| Compound | Space group | Case | Functional | Remark | Result | measured |
|---|---|---|---|---|---|---|
| GaCdSbSe | R3m, No. 160 | silver at the cadmium position (AgCd), 25% Ag-doped | vdW-DF3-opt2 | - | theoretical E_gap (HOMO-LUMO) 0.000 eV | - |
| MgZn6O7 | Cm | neutral O vacancy (site 2 of 7), 28-atom cell | M06-2X | - | theoretical largest energy gap near the Fermi level 5.020 eV; theoretical E_gap (HOMO-LUMO) 5.020 eV | - |
| ScLiI₄ | C2/m, No. 12 | atomically thin sheet, 4-layer | DFT (LDA) | doubtful | electron effective mass m* 0.66 m₀ | - |
| Ca₃SeC₃ | P6̄m2, No. 187 | - | DFT-PBEsol | - | theoretical band gap 1.1 eV | - |
| Na₂KAsO₄ | I4̄2m, No. 121 | - | SCAN | doubtful: it includes the strain energy of another functional's geometry | ΔH_f -1.9 eV/atom | - |
| PbB₂O₃F₂ | P31m, No. 157 | - | hybrid DFT (HSE06) | - | theoretical smallest valence-to-conduction band gap at the same k-point 7.069 eV | - |
| Sb4SiSe2S6 | R3m | - | DFT-PBEsol | - | compression modulus 39 GPa | - |
| SiS | Cmc2₁, No. 36 | atomically thin sheet, 2-layer | HISS | doubtful: this k-mesh is coarse for a metal | electron affinity χ 4.5 eV | - |
| L21 InAu₂Gd | - | neutral gold monovacancy (VAu), 32 atoms per supercell, pure elements as reference | MACE-MPA-0 (machine-learned potential) | - | energy of formation 0.9 eV | - |
| chalcopyrite MgGeP₂ | - | nickel at the germanium position (NiGe), 1-in-8 replacement | DSH | doubtful: a hybrid seldom loses a moment, so this one has probably kept a false state from its start | theoretical largest energy gap near the Fermi level 1.256 eV; theoretical E_gap (HOMO-LUMO) 0.000 eV; total spin magnetic moment of the cell 0.000 Bohr magnetons; max. atomic spin moment m_s 0.949 Bohr magnetons | undoped MgGeP2 (sphalerite, F-43m): band gap = 2.0 eV |
| Al₂Pt₂Mo₇Nb₅ | Pm, No. 6 | neutral molybdenum-on-aluminum antisite (MoAl) (next to 7 Mo and 5 Nb), 32 atoms per supercell | hybrid DFT (HSE06) | - | N(E) within ~0.4 eV of E_F 0.691 states/eV per atom | - |
| VZn₂AcN₄ (100) surface | I4̄2m, No. 121 | d_slab = 10.7 Å | DFT (r2SCAN) | - | γ_surf 1.3 J/m² | - |
| GaPtCoTi | - | slab cut parallel to the (100) plane, approximately 10 Å thick, with Pb on the outermost Ga sites | DFT-PBEsol | - | average nearest-neighbour interatomic distance 2.547 Å; thickness between the outermost atoms 9.161 Å; d_NN between a substituted site and the rest of the film 2.758 Å | - |
| In3SeF7 | P3m1 | - | PET-MAD-S 1.6+D3(BJ) (machine-learned potential) | - | ΔH_f -2.4 eV/atom | - |
| Sc4AlInN6 | Cmmm | - | hybrid DFT (HSE06) | - | theoretical band gap 1.4 eV | - |
| CrAg₂Cs₂Te₄ | C2/m, No. 12 | - | r2SCAN+rVV10 | - | magnetic moment 0.3 μ_B/atom | - |
| ordered In₀.₃₇₅Ga₀.₁₂₅Al₀.₅P | P3m1, No. 156 | germanium at the aluminum position (GeAl) (site 2 of 4), 1-in-12 replacement | DFT (LDA) | doubtful: it includes the strain energy of another functional's geometry | ΔE_sub 1.7 eV | - |
| K2Li4SbAs | Pmm2 | - | AM05 | - | average volume per atom 26 Å^3/atom | - |
| Zr8Ge2C3N3 | P-3m1 | neutral Ge-on-N antisite (site 2 of 2), 48-atom cell | r2SCAN+SOC | - | N(E) within ~0.4 eV of E_F 0.292 states/eV per atom | - |
| antifluorite Mg2Ge | Fm-3m | P substituting for Mg, 1 in 16 | PBEsol+SOC | doubtful | total spin magnetic moment of the cell 0.326 Bohr magnetons; max. atomic spin moment m_s 0.060 Bohr magnetons; max. abs. orbital moment on a single atom 0.004 Bohr magnetons | - |
| W3MoS7Se | Pm | neutral W-on-S antisite (site 5 of 7), 24-atom cell | r2SCAN+rVV10 | - | total spin magnetic moment of the cell 2 Bohr magnetons; max. atomic spin moment m_s 1.259 Bohr magnetons | - |
| Cu₂La₂O₅ | Pbam, No. 55 | iron at the copper position (FeCu), 1-in-8 replacement | DFT-PBEsol | - | N(E) within ~0.4 eV of E_F 0.298 states/eV per atom; spin polarization around the Fermi energy -15.33 %; total spin magnetic moment of the cell 3.107 Bohr magnetons; max. atomic spin moment m_s 2.831 Bohr magnetons | - |
| C3N2H4I | C2/m | sheet, 1 layer | MS1 | - | valence band maximum below the vacuum level 5.7 eV | - |
| ordered TiPtGe₀.₂₅Si₀.₇₅ | I4̄2m, No. 121 | neutral interstitial copper (Cuᵢ), 24 atoms per supercell, pure elements as reference | hybrid DFT (HSE06) | - | energy of formation 1.7 eV | - |